Compound	Space group	Functional	Result
V5Cr2Li5O12	P1	r²SCAN+U	3d-projected electron count per Cr site in the occupied bands 4.2; normalized first moment of the occupied Cr 3d projected density of states about the VBM -3.65 eV; 3d-projected electron count per V site in the occupied bands 3.3; normalized first moment of the occupied V 3d projected density of states about the VBM -2.25 eV; 2p-projected electron count per O site in the occupied bands 5.1; normalized first moment of the occupied O 2p projected density of states about the VBM -4.92 eV
MnTl2Br2Cl2	C2/m	r²SCAN+U+rVV10 shifted to the HSE06 gap	long-wavelength refractive index 2.05; high-frequency relative permittivity 4.22; 589 nm refractive index 2.12; optical birefringence (λ → ∞) 0.063; birefringence at 589 nm 0.073; νd 21
Al3La2Si	Pmm2	r2SCAN meta-GGA	La 5d PDOS at EF (states/eV/La atom) 0.72; La 4f PDOS at EF (states/eV/La atom) 0.055; Al 3p PDOS at EF (states/eV/Al atom) 0.18; Si 3p PDOS at EF (states/eV/Si atom) 0.098
Rh2SiBi	Pmc2_1	r2SCAN meta-GGA	DOS at EF with SOC 0.21 per eV per atom